At the DD-PBE0 level, H interstitial in amorphous In-Zn-O (In:Zn = 5:1) (sample #2 (174 atoms), Fermi level at the CBM, relative to ½H2) (remark: a learned potential made the glass; the activation energy is too high, to judge by measurements) shows a formation energy of the most stable site plus percolation barrier for migration, charge +1 of -0.17 eV.
At the PBEsol ΔSCF on r2SCAN+rVV10 geometries level, a Cl atom (in Cl2HSi; bonded to Si; one of 2 alike) of reacted SiHCl3 (split into Cl2HSi (on Cu) and Cl (on Cu)) on bare Cu(111) surface (θ = 1.14 nm⁻²) (remark: its lab check passed, but had no case like this; other products may be lower) shows a Cl 2p3/2 binding energy (referenced to the Fermi level, calibrated to one measured line) of 198.94 eV.
At the HSE level, a substitutional lanthanum impurity at the aluminum site in α-Al2O3 (space group R-3c) (charge +1, spin 1/2, about C1 symmetry, nucleus: La with 10 O at 2.14 to 3.05 Å, part of the defect, 4.12 Å from the atom with the most spin) (remark: the isotropic part lacks core polarization) shows a smallest-magnitude principal value of the ¹³⁹La hyperfine tensor of -8.71 MHz, a lanthanum-139 principal hyperfine constant A_2 (second largest in magnitude) of -9.28 MHz and a principal ¹³⁹La hyperfine coupling of largest magnitude of 146 MHz.
At the r2SCAN+rVV10 level, Mg in place of Ti at the head-to-tail 90° domain wall on (101) in tetragonal PbTiO3 (charge -2, defect at (0.5, 0.5, 0.5) of the non-polar parent's cell, one defect per 89 Å² of wall) (remark: not checked against measurements; the periodic cell distorts the wall's potential step; uncorrected for its images' field, which can attract the wall; a lower bound) shows an overall energy barrier for the domain wall to pass the defect, easier direction of 0.198 eV and a ΔE_barrier for the DW to pass the defect, overall, harder direction of 0.199 eV.
At the r²SCAN level, W substituting for Si at the tetragonal WSi2(110)/N-terminated TiN(111) coincidence interface (antisite in place of Si, 1.3 Å away from the interface plane, areal density one antisite per 0.71 nm², 4:9 cell matching, rotation angle 0.2°, TiN in-plane strains of 1.2% and 0.4%) (remark: not checked against measurements; an idealized interface, with no sites tried inside the TiN) shows a segregation energy E_seg (zero: solute substituting in bulk WSi2, negative: bound) of -3.27 eV.
At the PBEsol ΔSCF on r2SCAN+rVV10 geometries level, a surface Ni atom (bonded to 6 Al and 4 Ni, and to As of the adsorbate; level with the adsorbate-free surface's top heavy atom) beside intact adsorbed AsH3 on clean NiAl(110) surface (θ = 1.08 nm⁻²) (remark: its lab check passed, but had no case like this; at best metastable, as a reacted form is lower) shows a Ni 2p3/2 binding energy (referenced to the Fermi level, calibrated to one measured line) of 852.94 eV and a Ni 2p3/2 binding energy shift relative to the substrate peak of 0.07 eV.
At the PBEsol + spin-orbit coupling + Boltzmann transport level, D022 Al3Hf(112) with one adsorbed C atom per cell (slab cell with in-plane area A = 116 Å^2) (remark: the same calculation in r2SCAN missed its lab check on pure metals) shows a non-specularity 1 − p of electron scattering (0 if specular) of 0.909, a thickness-normalized surface resistivity contribution, Δρ·t per surface, thick film, current-direction average of 24.31 μΩ cm nm, a Δρ·d per surface, thick-film limit, I ∥ [11-1] of 30.22 μΩ cm nm, a Δρ·d per surface, thick-film limit, I ∥ [1-10] of 18.40 μΩ cm nm, a diffuse scattering cross section per defect of 22.2 Å² and a resistivity-thickness product increment from surface defects, per unit areal density (1 nm⁻²), referenced to the clean surface of 5.92 μΩ cm nm.
According to r2SCAN-D4//ωB97X-D3(BJ), the gas-phase dissociative electron attachment e⁻ + GeMe2(OMe) → GeMe2 + OCH3⁻ (remark: not checked against measurements; a structure keeps a stray imaginary mode) has a thermodynamic threshold (T = 0 K) of 1.30 eV.
According to transition-state theory on r2SCAN+rVV10, the reaction Ru(tmm)(CO)3 → Ru(tmm)(CO)2* + CO (Ru(tmm)(CO)3 = tricarbonyl(trimethylenemethane)ruthenium) at a full inhibitor layer of 2,2,6,6-tetramethyl-3,5-heptanedione (enol) (bound by Hthd + OH* → C11H19O2* + H2O; 1.4 per nm²), less one molecule per cell, on amorphous SiO2 film surface with an areal OH density of 4.1/nm² (1.45 nm² slab cell, gas phase at 10 Pa) (remark: not checked against measurements; from a constrained structure, not a true saddle; one patch of a glass that a learned potential made; the constraint may raise the top; the slab has a lower form; with estimated vibrations) has a log10(net TOF / s⁻¹) at 150 °C, without competing reactions of -20.0, a log10(net TOF / s⁻¹) at 250 °C, without competing reactions of -16.5 and a log10(net TOF / s⁻¹) at 350 °C, without competing reactions of -14.1.
At the r2SCAN+rVV10 level, the reaction Ge2H6(g) → GeH3* + GeH3* (dissociative adsorption; GeH3 goes to the Si atom and GeH3 to the Ge atom) at two bonded surface atoms (bare Si and bare Ge) on hydrogen-passivated silicon (110) surface outside the reaction site (1.25 nm² slab cell) (remark: other bonds change too; the product isn't quite the equation's) shows a zero-point correction to ΔE_rxn, from the separated reactants to the product of 0.00 eV.
According to r2SCAN ΔSCF on r2SCAN+rVV10 geometries, an N atom (bonded to 2 C and Zr, and to Ir of the surface; one of 3 alike) of intact adsorbed ZrCp(NMe2)3 on bare Ir(111) (coverage 0.98 per nm²) (remark: its lab check passed, but had no case like this; at best metastable, as a reacted form is lower) has a N 1s binding energy (referenced to the Fermi level, calibrated to one measured line) of 398.81 eV.
At the optB88-vdW//rev-vdW-DF2 level, the reaction Ni(tmeda)Cl* → NiCl* + tmeda* on Si-terminated NiSi2(111) (tmeda: tetramethylethylenediamine) (remark: this method puts whole depositions too far uphill) shows a ΔE of reaction with adsorbates at infinite separation of -0.05 eV.
At the ωB97M-V/SMD//B3LYP-D4 level, the aqueous cleavage of the Si-O bond of Si(CH3)(OCH3)(CH2OC(O)(C(CH3)(=CH2)))-OCH3 by OH⁻ (3 further explicit waters, etchant at 1 mol/L, associative path) (remark: this method missed its lab check; the change with temperature is unreliable) shows a Gibbs free energy of activation ΔG‡ at 80 °C for the greatest climb from the reactants or any previously reached minimum of 66.1 kJ/mol and a log10 of the Eyring rate constant per bond (s⁻¹) at 80 °C and 1 M etchant of 3.1.
At the rev-vdW-DF2 level, the reaction 1/3 Ru3(CO)12(g) + 4 N2O(g) → Ru(s) + 4 CO2(g) + 4 N2(g) (remark: this method missed its lab check, putting depositions too far uphill) shows a ΔE_rxn (electronic) of -10.68 eV, a Gibbs reaction energy at 200 °C, all gases at 1 bar each of -13.14 eV, a Gibbs reaction energy at 300 °C, all gases at 1 bar each of -13.62 eV and a Gibbs reaction energy at 400 °C, all gases at 1 bar each of -14.10 eV.
According to r²SCAN, Se on Si's site next to interstitial N in diamond cubic Si (space group Fd-3m) (charge +1, Cs symmetry, local vibrational mode: the 3rd highest of 3, mostly of atoms other than the defect's N) has a kinetic energy fraction of the mode localized on a Si neighbor at 1.76 Å from the defect N of 0.50, a kinetic energy fraction of the mode localized on a Si neighbor at 1.73 Å from the defect N of 0.19, a kinetic energy fraction of the mode localized on a Si neighbor at 1.71 Å from the defect N of 0.16 and a kinetic energy distribution (KED) fraction for the N atom in the defect of 0.07.
According to r2SCAN+rVV10, GaCl3 on clean Mo(110) (coverage 0.89 per nm², reacted: split into Ga (on Mo) and 3 × Cl (on Mo), 3 Ga-Cl bonds opened) has a length of the shortest adsorbate-to-surface Ga-Mo bond of 2.50 angstrom and a length of the shortest adsorbate-to-surface Cl-Mo bond of 2.48 angstrom.
At the vdW-DF2 level, CoCp(CO)2 adsorbed on TiN(111), with a full layer of NH in the places of the next N (non-dissociative adsorption, θ = 1.08 nm⁻²) (remark: not checked against measurements; an idealized termination) shows an adsorption energy E_ads (negative = exothermic) of -0.57 eV.
According to r²SCAN, Si substituting for Al at the coincidence interface of Al-terminated θ-CuAl2(001) with O-terminated α-quartz SiO2(0001) (solute substitution for Al at a distance of 1.6 Å from the interface plane, one solute per 1.08 nm², 3:5 surface-cell coincidence, 15° rotation, strain on SiO2 3.5% and -0.4%) (remark: not checked against measurements; an idealized interface, with no sites tried inside the SiO2; the partner has distorted) has a segregation energy E_seg (zero: solute substituting in bulk CuAl2, negative: bound) of -0.33 eV.
At the HISS level, Re on Si's site in β-Si3N4 (space group P63/m) (net spin 2 μB at charge -5 and 1 μB at charge -6) (remark: an unsure charge correction; such values missed their lab check) shows a FWHM at 0 K of the luminescence from hole capture by a centre of charge -6 of 0.51 eV.
According to r2SCAN with a full core hole, an O atom (neighbours Ga at 1.80 Å (which has 4 O), Ga at 1.98 Å (5 O), In at 2.15 Å (6 O)) in am-InGaZnO4 (melt-quench model no. 6, without defects, 1 eV smearing, energy calibration from the experimental ZnO peak position) (remark: not checked against measurements; a learned potential made the glass) has an O K-edge σ_abs at peak 1 of 4 of 0.97 Mb, a maximum cross-section σ_max of O K-edge absorption peak 2 of 4 of 0.81 Mb, a peak absorption cross section σ_peak at the oxygen K edge (3rd peak out of 4) of 0.73 Mb and an O K-edge absorption cross section at the 4th of 4 peaks of 0.42 Mb.
According to r2SCAN+rVV10, cubic zinc-blende Al0.67Sc0.33N with 2.08% of the cations substituted by Mg and 2.08% by Ti (stress-free, Al30Sc16TiMgN48 SQS supercell, one configuration) has a Ti effective coordination number of 4.0, an average bond length l_av of Ti of 1.929 angstrom, a N effective coordination number of 3.8 and an average bond length l_av of N of 1.953 angstrom.
At the harmonic transition-state theory on RPBE//rev-vdW-DF2 level, the reaction Rh(cod)(Cp)* + O* → Rh(cyclo[CH2CH2CHCHCH2CHCHCH])(Cp)* + OH* on Rh(111) precovered with 5.1 O per nm² (1.57 nm² cell, cod: 1,5-cyclooctadiene) (remark: may be too fast, as any rise to the separated fragments isn't counted) shows a lg(k_f/s⁻¹) at 200 °C, site-normalised, unit coverages of 0.2, a lg(k_f/s⁻¹) at 300 °C, site-normalised, unit coverages of 2.4 and a lg(k_f/s⁻¹) at 400 °C, site-normalised, unit coverages of 3.9.
According to DFT-LDA, anatase TiO2 with 2 La for Ti and 1 O vacancy in 24 formula units (lowest arrangement found, stress-free, space group Pmm2, the ideal anatase cell's axes a ≤ b) (remark: not checked against measurements; the anatase cell is partly reconstructed; an anion lies between two sites, so this means little; includes local shifts around the defects) has an average Ti polar off-centering along a of 0.000 angstrom, a mean Ti polar displacement along the b axis of 0.000 angstrom and a c component of the average Ti polar displacement of 0.022 angstrom.
At the ωB97M-V//ωB97X-D3(BJ) level, the gas-phase abstraction Ru(EtCp)2 + CH3 → Ru(cyclo[C(CHCH3)CHCHCHCH])(EtCp) + CH4 shows an Eckart tunneling correction factor for the highest transition state at 100 °C of 8.5, an Eckart tunneling correction factor for the highest transition state at 200 °C of 3.5, an Eckart tunneling correction factor for the highest transition state at 300 °C of 2.3 and an Eckart tunneling correction factor for the highest transition state at 400 °C of 1.8.
According to scalar-relativistic Hartree-Fock, a single gas-phase pair of neutral Sr and Nb atoms (lowest-energy electronic solution found, vs. two non-interacting atoms) (remark: not checked against measurements) has a V(r = 0.7 Å) of 777.4 eV, a V(r = 0.8 Å) of 492.8 eV, a V(r = 0.9 Å) of 319.0 eV, a V(r = 1 Å) of 209.5 eV, a V(r = 1.1 Å) of 139.0 eV and a V(r = 1.2 Å) of 92.49 eV.
According to r2SCAN+rVV10, a free-standing (010) film of 4 cation layers cut from antipolar orthorhombic (Pbca) ZrO2 (indexed on a 10.1 × 5.3 × 5.1 Å cell, bare) (remark: not checked against measurements) has a ⟨d_bond⟩ in cation layer 1 from the surface (both faces averaged) of 2.064 angstrom and a ⟨d_bond⟩ in cation layer 2 from the surface (both faces averaged) of 2.138 angstrom.
At the HSE level, wurtzite Ga0.75Sc0.25N with In on 4.17% of the cation sites (stress-free, one quasi-random Ga34Sc12In2N48 cell) (remark: the same calculation in r2SCAN+rVV10 missed its lab check) shows an ε_∞ perpendicular to c of 5.35 and an ε_∞ parallel to c of 5.49.
According to HSE06 on r2SCAN geometries, a Zn atom (bonded to 5 O; 3.20 Å from the defect) at interstitial H (charge -1; as H on metal; nearest metals Zn at 1.7 Å, Zn at 1.7 Å, In at 2.5 Å, Ga at 3.0 Å and Zn at 3.2 Å) in a-InGaZnO (In:Ga:Zn = 2:1:1) (remark: such values missed their lab check; a learned potential made the glass; usually not the lowest form at this charge) has a zinc-67 quadrupolar coupling C_Q of -24.4 MHz.
According to r2SCAN+rVV10, Mo(NMe2)4 adsorbed on bare β-Mo2N(001) (non-dissociative adsorption, θ = 0.69 nm⁻²) (remark: this method missed its lab check; the surface is metastable, as it has a lower form) has an adsorption energy E_ads (negative = exothermic) of -4.31 eV.
According to harmonic transition-state theory on optB88-vdW//rev-vdW-DF2, Al(N(CH3)2)3 → Al(N(CH3)2)2 + N(CH3)2 (all species adsorbed, Al3Sc(111), Al/Sc termination) (remark: the same calculation in rev-vdW-DF2 missed its lab check on barriers) has a decadic logarithm of the forward rate coefficient in s⁻¹ at 200 °C of 7.2, a decadic logarithm of the forward rate coefficient in s⁻¹ at 300 °C of 8.2, a decadic logarithm of the forward rate coefficient in s⁻¹ at 400 °C of 8.9, a 300 °C reverse rate constant per site at unit coverages, log10(k/s⁻¹) of 7.9 and a log10 of the reaction probability per incident gas molecule at 300 °C of 0.0.
According to one-shot HSE06 on r2SCAN+rVV10 orbitals and geometries, a vacuum-separated HfO2 (111) slab containing 5 cation layers and constructed from the monoclinic structure (space group P21/c) (49 Å² surface cell, 2 H2O added to each of the top and bottom faces) (remark: the same calculation in r2SCAN+rVV10 missed its lab check) has a surface energy (mean of both faces, relative to the crystal and free H2O at 0 K) of 0.4 J m-2 and a ΔE_ads per H2O vs. the bare slab (exothermic if negative) of -1.484 eV.
At the r²SCAN level, an ordered alloy with Be on 1 of 8 Al sites in AlN (space group P63mc) (wurtzite structure, neutral Al7BeN8 cell of symmetry P3m1, in shear on (10-10) along [-12-10], other stresses relaxed) shows a strain energy at 1.4% shear strain of 0.6 meV atom⁻¹, a strain energy at 3.5% shear strain of 3.7 meV atom⁻¹, a strain energy at 7% shear strain of 15.2 meV atom⁻¹, a strain energy at 10.5% shear strain of 34.4 meV atom⁻¹, a strain energy at 14% shear strain of 60.7 meV atom⁻¹ and a strain energy at 17.5% shear strain of 93.1 meV atom⁻¹.